C28H28Br2N2O12 [No. 2] by HSE => computed energy gap 3.1 eV
HfI2Br2 [No. 13] by HSE => computed energy gap 3.2 eV
Rb2OsBr2Cl4 [Fmmm] by HSE => computed energy gap 1.4 eV
Pm2GeI2 [No. 164] by r²SCAN+rVV10 (remark: 4f levels left out) => computed energy gap 0.2 eV
Li3CrH2O2 [Cmmm] by HSE => computed energy gap 4.2 eV
C14H6Br2S4 [P21/c] by HSE => computed energy gap 2.4 eV
C14H13BrN2PdS [No. 2] by HSE => computed energy gap 2.3 eV
Ba3U4N9 [No. 166] by HSE => computed energy gap 0.9 eV
Ag3MoBr2Cl6 [No. 12] by HSE => computed energy gap 0.1 eV
In3GaBi4 [No. 215] by HSE => computed energy gap 0.0 eV
PrBiO2Cl2 [P4mm] by HSE (remark: 4f levels left out) => computed energy gap 3.6 eV
SrAgAlF6 [No. 163] by HSE => computed energy gap 5.1 eV